TiTa₃Nb₂C₃ (P3m1) / GGA-PBEsol / ΔE_f: -0.6 eV/atom
Ba₂CaF₆ (Immm), on the lattice of Ba2PbF6 / HSE / calculated minimum vertical band gap: 8.410 eV
FeGa₂O₄ (P3̄m1) / PBEsol+DMFT / max. long-lived d moment (PM state): 3.873 μ_B / largest equal-time local magnetic moment of any d shell: 3.895 μ_B
In2Ga2PAs3 (P3m1), +1.2% uniaxial strain along [0001] / vdW-DF2 / strain energy E_s: 1.158 meV per atom / σ_uniaxial (tensile > 0): 1.061 GPa
In₄GaAs₃Sb₂ (R3m), at 3 GPa / r²SCAN / lowest zone-centre optic mode frequency (negative when imaginary): 25.84 cm^-1
BeHgMg₂Te₄ (R3m) / MACE-MPA-0 (machine-learned potential) / bulk modulus B_0: 41 GPa
ordered In₀.₅Al₀.₅N (P3m1), at 4 GPa / DFT-LDA / calculated minimum vertical band gap: 1.059 eV [experiment: In0.5Al0.5N (alloy, wurtzite, P63mc): optical gap = 2.56 eV (film, sputtered on sapphire, degenerate n-type 10^20-10^21 cm-3, Burstein-Moss shifted)]
Ca₂PtSe (P4/mmm) / TM / average volume per atom: 25 Å³/atom